Simulation summary

According to r2SCAN, K2InGaO4 (I-4) has a heat of formation of -1.9 eV/atom.

At the r²SCAN+U level, monoclinic MnY₃O₆ (P2/c, #13) shows a heat of formation of -3.5 eV/atom.

At the r²SCAN+U level, cubic Ti₃MgO₄ (Pm3̄m, #221) shows a heat of formation of -2.6 eV/atom.

At the r2SCAN level, orthorhombic CrPa₂Si₂ (Cmcm, #63) shows a heat of formation of -0.4 eV/atom.

At the r²SCAN+U+rVV10 level, orthorhombic SnCr₂O₅ (Cmcm, #63) shows a heat of formation of -2.1 eV/atom.

In experiments on Fe2O3 (R-3c), the formation enthalpy is -196.5 kcal/mol (α, 298 K). According to r²SCANh, alpha-Fe₂O₃ has a heat of formation of -1.8 eV/atom.

According to r²SCAN+rVV10, rhombohedral Sc₃LiRb₂S₆ (R3m, #160) has a heat of formation of -2.0 eV/atom.

According to r²SCAN+rVV10, monoclinic NbCrYO₇ (P2₁/c, #14) has a heat of formation of -2.7 eV/atom.

According to r2SCAN, hexagonal PtZn₃O₅ (P6₃/mmc, #194) has a heat of formation of -1.2 eV/atom.

At the r2SCAN level, rhombohedral BaB₂O₄ (R3c, #161) shows a heat of formation of -2.9 eV/atom.

At the r²SCAN+rVV10 level, GaTiAsO6 (P42nm) shows a heat of formation of -2.3 eV/atom.

At the r²SCAN+rVV10 level, Y3HfO(OH)11 (P1) shows a heat of formation of -2.2 eV/atom.